Calculated properties

We ran rev-vdW-DF2 on indium antimonide and found that its bulk modulus is 37 GPa. Experimentally, it has a bulk modulus of 47 GPa (zincblende).